First-principles data

r2SCAN ΔSCF on r2SCAN+rVV10 geometries predicts that a surface O atom (bonded to 3 La, and to Al of the adsorbate; 0.8 Å below the adsorbate-free surface's top heavy atom) beside the adsorbed product of the step O-AlMe2* + H2O → O-AlMe(OH)* + CH4 (earlier: AlMe3 monomer binds at O-H and loses Me as CH4) on hydroxylated hexagonal La2O3(0001) with a surface OH concentration of 10.0 × 10¹⁴ cm⁻² (surface concentration Γ = 0.83 nm⁻²) (remark: its lab check passed, but had no case like this; one of several forms of this termination; the surface is metastable, as it has a lower form; the product may have lower forms; a little less sure, as it converged slowly) has a BE(O 1s) relative to E_vac of the surface prior to adsorption (single-line experimental calibration) of 532.87 eV.

PBEsol ΔSCF on r2SCAN+rVV10 geometries predicts that an O atom (in a molecule with no bond to the surface; bonded to H and C; donating an H bond to O) of intact adsorbed EtCOOH on SiO2(101) (α-cristobalite, OSiMe3: 2.4 nm⁻², OH: 2.4 nm⁻²) (surface concentration Γ = 0.61 nm⁻²) (remark: its lab check passed, but had no case like this; one of several forms of this termination; at best metastable, as a reacted form is lower) has a BE(O 1s) relative to E_vac of the surface prior to adsorption (single-line experimental calibration) of 538.37 eV and an O 1s core-level shift with respect to the substrate line of 1.15 eV.

PBEsol ΔSCF on r2SCAN+rVV10 geometries gives an O atom (bonded to Mo, and to Zn of the surface; one of 2 alike) of intact adsorbed MoO2Cl2 on bare zinc-blende ZnS(110) (surface concentration Γ = 0.82 nm⁻²) (remark: its lab check passed, but had no case like this; less sure, as electrons probably drifted into a level that the hole pulls down) a BE(O 1s) relative to E_vac of the surface prior to adsorption (single-line experimental calibration) of 536.78 eV.

LAK ΔSCF on r2SCAN geometries predicts that an O atom (bonded to 4 Hf at 2.09 to 2.29 Å; 2.4 Å from the defect's centre; 3.8 Å into the monoclinic HfO2(001) from the electrode's outer plane) at an O vacancy (4.5 Å into the monoclinic HfO2(001) from the electrode's outer plane) in a stack of MIM structure with a monoclinic HfO2(001) dielectric and TiN(111) electrodes (remark: atoms' shifts narrowly missed their lab check; one small model of the interface; the oxide's binding energies are probably too high) has an O 1s BE (vs. EF, calibrated to one measured line) of 532.02 eV.

RPBE ΔSCF on r2SCAN+rVV10 geometries predicts that an O atom (in CO; bonded to C) of the adsorbed product of the step Ru(dmbd)(CO)3 → Ru(dmbd)(CO)2* + CO* (dmbd = 2,3-dimethylbutadiene) on Pt(111) surface with a 1/4 ML (2×2) oxygen overlayer in fcc hollow sites (surface concentration Γ = 0.94 nm⁻²) (remark: its lab check passed, but had no case like this; the program warned about the relaxation's electronic state; the product may have lower forms) has an O 1s binding energy (referenced to the Fermi level, calibrated to one measured line) of 532.74 eV.

r2SCAN ΔSCF on r2SCAN+rVV10 geometries gives a surface O atom (bonded to 2 Al, and to Ta of the adsorbate; accepting an H bond from O; level with the adsorbate-free surface's top heavy atom) beside the adsorbed product of the step O-H* + Ta(NtBu)(NEt2)3 → O-Ta(NtBu)(NEt2)2* + HNEt2 on hydroxylated α-Al2O3(0001), with 15.3 bridging OH per nm² (coverage 0.73 per nm²) (remark: its lab check passed, but had no case like this; the product may have lower forms) a BE(O 1s) relative to E_vac of the surface prior to adsorption (single-line experimental calibration) of 533.62 eV, an O 1s core-level shift with respect to the substrate line of -0.62 eV, an initial-state component of the O 1s binding energy shift with respect to the substrate line of -0.25 eV and a final-state contribution to the O 1s core-level shift relative to the substrate peak of -0.37 eV.

PBEsol ΔSCF on r2SCAN+rVV10 geometries gives a surface O atom (bonded to 5 Mg, and to Ti of the adsorbate; 0.2 Å above the adsorbate-free surface's top heavy atom) beside the adsorbed product of the step TiCl4 → TiCl3* + Cl* on bare MgO(100) (coverage 0.71 per nm²) (remark: its lab check passed, but had no case like this; the product may have lower forms) a BE(O 1s) relative to E_vac of the surface prior to adsorption (single-line experimental calibration) of 534.69 eV and an O 1s core-level shift with respect to the substrate line of 0.65 eV.

r2SCAN ΔSCF on r2SCAN+rVV10 geometries gives an O atom (bonded to C, and to 2 Ga of the surface) of intact adsorbed acetic acid on clean (010) surface of β-Ga2O3 (surface concentration Γ = 0.73 nm⁻²) (remark: its lab check passed, but had no case like this; the surface is metastable, as it has a lower form; at best metastable, as a reacted form is lower; a bond of the surface opens) a BE(O 1s) relative to E_vac of the surface prior to adsorption (single-line experimental calibration) of 537.32 eV, an O 1s core-level shift with respect to the substrate line of 0.98 eV, an initial-state component of the O 1s binding energy shift with respect to the substrate line of 0.67 eV and a final-state contribution to the O 1s core-level shift relative to the substrate peak of 0.31 eV.